Simulation summary

DFT-r2SCAN gives Sc8Pd2Pt (C2/m) an energy of formation of -0.62 eV/atom.